Calculated properties

monoclinic Pd8Cu2In(100) slab (space group C2/m), thickness t = 13.2 Å
functional: PET-OMat-S (machine-learned potential)
γ_surf: 1.5 J/m2